Simulation summary

## tetragonal HfMoNb2 (P4/mmm), (110) face, 6.8 Å thin film
r2SCAN results
average nearest-neighbor distance ⟨d_NN⟩: 2.753 angstrom
height difference between the highest and lowest nuclei in the film: 4.535 angstrom
smallest interatomic separation: 2.667 angstrom

## rhombohedral Ni2PtSi3 (R3m), (11-20) face, 5.6 Å thin film
r2SCAN results
average nearest-neighbor distance ⟨d_NN⟩: 2.278 angstrom
smallest interatomic separation: 2.154 angstrom

## orthorhombic HgSSe2Zn2 (Imm2), (010) face, 6.1 Å thin film
HSE06 results
average nearest-neighbor distance ⟨d_NN⟩: 2.420 angstrom
height difference between the highest and lowest nuclei in the film: 4.380 angstrom
smallest interatomic separation: 2.309 angstrom

## HfTa4Si3 (I4/mcm), (101) surface, 9.0 Å film
r2SCAN results
average nearest-neighbor distance ⟨d_NN⟩: 2.591 angstrom
height difference between the highest and lowest nuclei in the film: 7.377 angstrom
smallest interatomic separation: 2.495 angstrom

## orthorhombic AgCu (Cmmm), (001) face, 4.1 Å thin film
r2SCAN results
average nearest-neighbor distance ⟨d_NN⟩: 2.549 angstrom
height difference between the highest and lowest nuclei in the film: 2.865 angstrom
smallest interatomic separation: 2.408 angstrom

## NZr4, (110)-cut slab, thickness ≈ 11 Å, Hf substituted for the outermost Zr
PBEsol results
average nearest-neighbor distance ⟨d_NN⟩: 2.188 angstrom
separation of the outermost nuclei along the surface normal: 9.526 angstrom
distance from a substituent to the closest unsubstituted atom of the slab: 2.059 angstrom

## tetragonal Ni2P2U (I4/mmm), (100) face, 5.6 Å thin film
PBEsol results
remark: doubtful
average nearest-neighbor distance ⟨d_NN⟩: 2.320 angstrom
height difference between the highest and lowest nuclei in the film: 3.954 angstrom
smallest interatomic separation: 2.182 angstrom

## RhCo2Al4 (R-3m), (10-11) surface, 10.4 Å film
r2SCAN results
average nearest-neighbor distance ⟨d_NN⟩: 2.408 angstrom
height difference between the highest and lowest nuclei in the film: 9.366 angstrom
smallest interatomic separation: 2.373 angstrom

## rhombohedral As2STe2 (R-3m), free-standing 2D crystal, 3 ML
HSE06+D3 results
average nearest-neighbor distance ⟨d_NN⟩: 2.733 angstrom
separation of the outermost nuclei along the surface normal: 25.73 angstrom
average interlayer distance d: 9.698 angstrom

## PdSeO3 (C2/m), sheet, 1 layer
rVV10 results
average nearest-neighbor distance ⟨d_NN⟩: 1.808 angstrom
separation of the outermost nuclei along the surface normal: 4.492 angstrom
length of lattice vector a: 6.485 angstrom
unit cell dimension b: 7.307 angstrom

## InGa2As2Sb (Cm), (010) surface, 8.4 Å film
HSE06 results
average nearest-neighbor distance ⟨d_NN⟩: 2.513 angstrom
height difference between the highest and lowest nuclei in the film: 7.097 angstrom
smallest interatomic separation: 2.431 angstrom

## Mo2N3 (Cm), (010) surface, 8.5 Å film
r2SCAN results
average nearest-neighbor distance ⟨d_NN⟩: 1.983 angstrom
height difference between the highest and lowest nuclei in the film: 7.144 angstrom
smallest interatomic separation: 1.880 angstrom

## tetragonal BaGa2IrPt (P4/nmm), (100) face, 6.6 Å thin film
r2SCAN results
average nearest-neighbor distance ⟨d_NN⟩: 2.646 angstrom
height difference between the highest and lowest nuclei in the film: 4.756 angstrom
smallest interatomic separation: 2.443 angstrom

## tetragonal FrK2NbO4 (I-42m), (100) face, 9.7 Å thin film
HSE06 results
average nearest-neighbor distance ⟨d_NN⟩: 2.185 angstrom
height difference between the highest and lowest nuclei in the film: 8.370 angstrom
smallest interatomic separation: 1.831 angstrom

## orthorhombic Rh3V2 (Immm), (110) face, 8.6 Å thin film
r2SCAN results
average nearest-neighbor distance ⟨d_NN⟩: 2.471 angstrom
height difference between the highest and lowest nuclei in the film: 6.467 angstrom
smallest interatomic separation: 2.451 angstrom

## NbSeTe (R3m), sheet, 1 layer
r2SCAN+D3(BJ) results
average nearest-neighbor distance ⟨d_NN⟩: 2.667 angstrom
separation of the outermost nuclei along the surface normal: 3.469 angstrom
length of lattice vector a: 3.583 angstrom

## trigonal Cd6Se5Te (P31m), (10-10) face, 13.1 Å thin film
r2SCAN results
average nearest-neighbor distance ⟨d_NN⟩: 2.633 angstrom
height difference between the highest and lowest nuclei in the film: 11.42 angstrom
smallest interatomic separation: 2.570 angstrom

## tetragonal ordered Cd0.2Zn0.8S0.6Se0.4 (I-4m2), (100) face, 7.8 Å thin film
r2SCAN results
average nearest-neighbor distance ⟨d_NN⟩: 2.346 angstrom
height difference between the highest and lowest nuclei in the film: 6.623 angstrom
smallest interatomic separation: 2.277 angstrom

## tetragonal RhSn4 (I41/acd), (110) face, 8.9 Å thin film
r2SCAN results
average nearest-neighbor distance ⟨d_NN⟩: 2.700 angstrom
height difference between the highest and lowest nuclei in the film: 7.623 angstrom
smallest interatomic separation: 2.600 angstrom

## tetragonal CaLaS2 (P4/mmm), (110) face, 8.6 Å thin film
r2SCAN results
average nearest-neighbor distance ⟨d_NN⟩: 2.834 angstrom
height difference between the highest and lowest nuclei in the film: 6.043 angstrom
smallest interatomic separation: 2.758 angstrom

## orthorhombic Ag2RaSe4Sn (I222), (001) face, 8.5 Å thin film
HSE06 results
average nearest-neighbor distance ⟨d_NN⟩: 2.650 angstrom
height difference between the highest and lowest nuclei in the film: 7.355 angstrom
smallest interatomic separation: 2.501 angstrom

## CoPtCu2 (I-4m2), (100) surface, 7.4 Å film
r2SCAN results
average nearest-neighbor distance ⟨d_NN⟩: 2.561 angstrom
height difference between the highest and lowest nuclei in the film: 5.594 angstrom
smallest interatomic separation: 2.549 angstrom

## Ta6Nb5 (C2/m), (001) surface, 6.2 Å film
r2SCAN results
average nearest-neighbor distance ⟨d_NN⟩: 2.690 angstrom
height difference between the highest and lowest nuclei in the film: 4.938 angstrom
smallest interatomic separation: 2.491 angstrom

## PdAu3Al (C2/m), (110) surface, 11.4 Å film
r2SCAN results
average nearest-neighbor distance ⟨d_NN⟩: 2.569 angstrom
height difference between the highest and lowest nuclei in the film: 10.69 angstrom
smallest interatomic separation: 2.419 angstrom